Calculated properties

formula & symmetry & case & method & remark & result \\
\hline
HfSiO4 & I41/amd & vacancy–vacancy defect pair (Va_O–Va_O), charge -3, spin 1/2, about C1 symmetry, nucleus: Si with 3 O at 1.71 to 1.75 Å, 2.66 Å from the atom with the most spin & PBEsol on HSE06 geometries & the isotropic part lacks core polarization & A_iso(²⁹Si) 6.08 MHz; b(²⁹Si) (A∥ = a + 2b) -8.87 MHz \\
InGaZnO4 (amorphous, low density, 4.75 g/cm³) & - & O atom (bonded to 1 In, 1 Ga and 1 Zn; to 2 In and 1 Ga without the defect; 3.34 Å from the defect) at an O vacancy (charge 0; the missing O was bonded to 3 In and 1 Ga; nearest metals In at 1.6 Å, In at 2.2 Å, In at 2.5 Å, Ga at 2.6 Å and Zn at 3.4 Å) & LAK on r2SCAN geometries & such values missed their lab check; a learned potential made the glass & nuclear quadrupole coupling constant C_Q of ¹⁷O 4.15 MHz \\
amorphous InGaZnO_x (In/Ga/Zn molar ratio 4/2/3) & - & metal with a share of the trapped electrons at interstitial H (charge -1; with two electrons trapped on metals) & LAK on r2SCAN geometries & such values missed their lab check; a learned potential made the glass; some sites include a lasting rearrangement of the glass; most sites are probably less stable than at charge +1 & average magnitude of C_Q(⁷¹Ga) over 4 such Ga sites 19.1 MHz; magnitude of the weakest ⁷¹Ga NMR quadrupolar coupling C_Q among 4 such Ga sites 7.9 MHz; ⁷¹Ga nuclear quadrupole coupling constant C_Q (largest absolute value, 4 sites with Ga in that position) 29.6 MHz; site-to-site variation (1σ) in the magnitude of the ⁷¹Ga nuclear quadrupole coupling constant C_Q among 4 gallium sites 9.0 MHz \\
ZrTi2O & Cmmm & r2SCAN structure, axes c < a < b & PBEsol + Boltzmann transport with a constant mean free path & the same calculation in r2SCAN missed its lab check; the mean Hall coefficient's sign depends on the scattering that is assumed & ordinary R_H (B ∥ a, B → 0, 295 K) 0.384 ×10⁻¹⁰ m³/C; 295 K ordinary Hall coeff. (low field, B along b, − for electrons, + for holes) 1.31 ×10⁻¹⁰ m³/C; initial slope dρ_H/dB of the ordinary Hall resistivity at 295 K for B ∥ c (negative if electron-like) -2.33 ×10⁻¹⁰ m³/C; direction-averaged ordinary low-field Hall coefficient R_H at 295 K (negative for electrons) -0.210 ×10⁻¹⁰ m³/C \\
orthorhombic Pca2₁ HfO2 & - & (011) film at +2% in-plane biaxial strain, single-domain switching, cross-plane oxygen motion through Pbcm & r2SCAN+rVV10 & - & average anion displacement relative to the cations 0.732 Å; Z* of an anion averaged over its travel -2.06 e \\
amorphous InGaZnO_x (In/Ga/Zn molar ratio 3/1/2) & - & Zn atom (bonded to 4 O; to 5 O without the defect; 3.05 Å from the defect) at an O vacancy holding one H (charge +1; as H on metal; the missing O was bonded to 2 In and 2 Zn; nearest metals Zn at 1.9 Å, In at 2.1 Å, In at 2.9 Å, Zn at 3.1 Å and Ga at 3.1 Å) & r2SCAN meta-GGA & such values missed their lab check; a learned potential made the glass & nuclear quadrupole coupling constant C_Q of ⁶⁷Zn 32.6 MHz; EFG tensor asymmetry 0.09 \\
transfer of one hydrogen atom from adsorbed CHCHCHCHCC to the Mo/N-terminated β-Mo2N(001) surface to leave adsorbed CCHCHCHCC & - & - & RPBE//rev-vdW-DF2 & not checked against measurements & reaction energy relative to isolated adsorbed species, without coadsorbate interactions -0.28 eV \\
aqueous half-reaction [VO3Cl]²⁻ + H2O + H⁺ + e⁻ ⇌ [VOCl(OH)3]²⁻ & - & - & LC-ωPBE-D3(BJ)/SMD//B3LYP-D4 with no outer waters & the same calculation in ωB97M-V/SMD missed its lab check; the method's mean absolute error on like measurements is 0.44 V & standard reduction potential vs. SHE 0.58 V \\
3-layer stack of InSe in AbbA CaaC AccA stacking & - & atomic planes listed from the bottom, A/B/C for anions and a/b/c for cations & HSE06 on r2SCAN+rVV10 geometries & not checked against measurements & contribution of layer 2 from the bottom to the conduction band minimum 40 %; contribution of layer 3 from the bottom to the conduction band minimum 29 % \\
formation of Al(CH3)2* and H* from AlH(CH3)2* on the Al/Ni-terminated NiAl(110) slab with CO preadsorbed at a surface density of 8.5 nm⁻² & - & supercell area of 0.94 nm² & harmonic transition-state theory on optB88-vdW//rev-vdW-DF2 & the same calculation in rev-vdW-DF2 missed its lab check on clean surfaces' barriers; the products may have a lower form, or attract & log10 k_b (s⁻¹ per site, unit coverages) at 300 °C 7.6 \\
4H-SiC(0001), with one OH on each top Si atom & - & reaction O-H* + HfCl4 → O-HfCl3* + HCl, 0.98 nm² cell, gas at 10 Pa & transition-state theory on HSE06-D3(BJ)//r2SCAN+rVV10 & r2SCAN+rVV10 missed its lab check on sticking probabilities; an unconfirmed saddle; on the hexagonally stacked one of this polytype's two terraces; with estimated vibrations & common logarithm of the net per-site reaction rate in s⁻¹ at 150 °C, competition from other reactions ignored 4.2; common logarithm of the net per-site reaction rate in s⁻¹ at 250 °C, competition from other reactions ignored 4.1; common logarithm of the net per-site reaction rate in s⁻¹ at 350 °C, competition from other reactions ignored 4.1; common logarithm of the net per-site reaction rate in s⁻¹ at 450 °C, competition from other reactions ignored 4.0 \\
substitutional Cu at the Ir site of the Σ5 (310)[001] symmetric tilt grain boundary in CsCl-type IrAl & - & 1 solute atom per 0.85 nm² & RPBE & not checked against measurements & free-surface minus interface segregation energy per solute atom (Rice-Wang, negative = embrittling), with the most stable site on either fracture surface -0.21 eV \\